First-principles data

NaTlPdF6 (P42nm) was studied in DFT-r2SCAN, where its absolute value of the spin moment μ_S at the Pd site (SOC included) equals 1.41 Bohr magnetons. UPu6O12 (R-3) was studied in r2SCAN+U, where its absolute value of the spin moment μ_S at the U site (SOC included) equals 0.93 Bohr magnetons and its net spin magnetisation including spin-orbit coupling equals 29.07 μB per formula unit. HfFeAl4 (Pmma) was studied in DFT-r2SCAN, where its absolute value of the spin moment μ_S at the Fe site (SOC included) equals 0.78 Bohr magnetons. MnCuAu2 (Fm-3m) was studied in DFT-r2SCAN, where its absolute value of the spin moment μ_S at the Mn site (SOC included) equals 4.17 Bohr magnetons. LaTaSn (P4/nmm) was studied in DFT-r2SCAN, where its absolute value of the spin moment μ_S at the La site (SOC included) equals 0.24 Bohr magnetons and its net spin magnetisation including spin-orbit coupling equals 0.62 μB per formula unit. Hf6Co5Pt (Cmmm) was studied in DFT-r2SCAN, where its absolute value of the spin moment μ_S at the Co site (SOC included) equals 1.56 Bohr magnetons, its absolute value of the spin moment μ_S at the Pt site (SOC included) equals 0.16 Bohr magnetons and its net spin magnetisation including spin-orbit coupling equals 6.25 μB per formula unit. Mn2Sb3Te (Pm) was studied in DFT-r2SCAN, where its absolute value of the spin moment μ_S at the Mn site (SOC included) equals 3.78 Bohr magnetons. Within DFT-r2SCAN, SrYOsO6 (P-31c) is found to have an absolute value of the spin moment μ_S at the Os site (SOC included) of 0.41 Bohr magnetons and a net spin magnetisation including spin-orbit coupling of 0.93 μB per formula unit. Within r2SCAN+U, FrPuSbO6 (Imma) is found to have an absolute value of the spin moment μ_S at the Pu site (SOC included) of 1.97 Bohr magnetons. Within DFT-r2SCAN, Mn3Ir (Pmmn) is found to have an absolute value of the spin moment μ_S at the Mn site (SOC included) of 3.73 Bohr magnetons, an absolute value of the spin moment μ_S at the Ir site (SOC included) of 0.19 Bohr magnetons and a net spin magnetisation including spin-orbit coupling of 3.89 μB per formula unit. Cd2NpMoO8 (Cmmm) was studied in r2SCAN+U, where its absolute value of the spin moment μ_S at the Np site (SOC included) equals 0.87 Bohr magnetons. Hg2MnTa2Se6 (C2/m) was studied in r2SCAN+rVV10, where its absolute value of the spin moment μ_S at the Mn site (SOC included) equals 4.14 Bohr magnetons. La8SnBi5 (I-4) was studied in r2SCAN+rVV10, where its absolute value of the spin moment μ_S at the La site (SOC included) equals 0.25 Bohr magnetons and its net spin magnetisation including spin-orbit coupling equals 4.59 μB per formula unit. Within r2SCAN+rVV10, Cs3PaPu3Se8 (R-3m) is found to have an absolute value of the spin moment μ_S at the Pa site (SOC included) of 0.84 Bohr magnetons, an absolute value of the spin moment μ_S at the Pu site (SOC included) of 4.67 Bohr magnetons and a net spin magnetisation including spin-orbit coupling of 15.50 μB per formula unit. Within DFT-r2SCAN, RaNp(PO4)2 (C2/c) is found to have an absolute value of the spin moment μ_S at the Np site (SOC included) of 2.54 Bohr magnetons. salesite basic copper iodate was studied in r2SCAN+rVV10, where its absolute value of the spin moment μ_S at the Cu site (SOC included) equals 0.66 Bohr magnetons. Within DFT-r2SCAN, Ba2BiRuO6 (Fm-3m) is found to have an absolute value of the spin moment μ_S at the Ru site (SOC included) of 1.63 Bohr magnetons. TlCr4VS8 (Cm) was studied in DFT-r2SCAN, where its absolute value of the spin moment μ_S at the V site (SOC included) equals 1.61 Bohr magnetons. Within r2SCAN+U+rVV10, TlPbVBr6 (P312) is found to have an absolute value of the spin moment μ_S at the V site (SOC included) of 1.87 Bohr magnetons and a net spin magnetisation including spin-orbit coupling of 2.00 μB per formula unit. PaPuV2O8 (P1) was studied in DFT-r2SCAN, where its absolute value of the spin moment μ_S at the Pu site (SOC included) equals 3.57 Bohr magnetons and its net spin magnetisation including spin-orbit coupling equals 6.84 μB per formula unit. Ti4Ta2In (C2/m) was studied in DFT-r2SCAN, where its absolute value of the spin moment μ_S at the Ti site (SOC included) equals 0.98 Bohr magnetons and its net spin magnetisation including spin-orbit coupling equals 4.89 μB per formula unit. Within DFT-r2SCAN, Ba2PtInO6 (Fm-3m) is found to have an absolute value of the spin moment μ_S at the Pt site (SOC included) of 0.12 Bohr magnetons and a net spin magnetisation including spin-orbit coupling of 0.35 μB per formula unit. LaSn (Cmmm) was studied in DFT-r2SCAN, where its absolute value of the spin moment μ_S at the La site (SOC included) equals 0.17 Bohr magnetons. Within DFT-r2SCAN, TaVAl (Imma) is found to have an absolute value of the spin moment μ_S at the V site (SOC included) of 0.61 Bohr magnetons. Within DFT-r2SCAN, KCoAu3(CN)6 (P312) is found to have an absolute value of the spin moment μ_S at the Co site (SOC included) of 2.61 Bohr magnetons and a net spin magnetisation including spin-orbit coupling of 3.00 μB per formula unit. Within DFT-r2SCAN, Y3ReO7 (C2221) is found to have an absolute value of the spin moment μ_S at the Re site (SOC included) of 0.80 Bohr magnetons. Within DFT-r2SCAN, Mn4Pd4Pt5 (I4/m) is found to have an absolute value of the spin moment μ_S at the Mn site (SOC included) of 4.07 Bohr magnetons. Within DFT-r2SCAN, BaSb(PO4)2 (P-3) is found to have an absolute value of the spin moment μ_S at the Sb site (SOC included) of 0.19 Bohr magnetons. Au2PuCl6 (C2/c) was studied in r2SCAN+rVV10, where its absolute value of the spin moment μ_S at the Pu site (SOC included) equals 3.76 Bohr magnetons and its net spin magnetisation including spin-orbit coupling equals 4.01 μB per formula unit. Bi2NiCrO6 (P21/c) was studied in r2SCAN+U, where its absolute value of the spin moment μ_S at the Ni site (SOC included) equals 1.66 Bohr magnetons, its absolute value of the spin moment μ_S at the Cr site (SOC included) equals 2.18 Bohr magnetons and its net spin magnetisation including spin-orbit coupling equals 3.99 μB per formula unit. Ra2EuTeO6 (Fm-3m) was studied in DFT-r2SCAN, where its absolute value of the spin moment μ_S at the Eu site (SOC included) equals 6.52 Bohr magnetons and its net spin magnetisation including spin-orbit coupling equals 6.96 μB per formula unit. Within r2SCAN+rVV10, RbLi2PuI6 (R3) is found to have an absolute value of the spin moment μ_S at the Pu site (SOC included) of 4.76 Bohr magnetons and a net spin magnetisation including spin-orbit coupling of 4.87 μB per formula unit.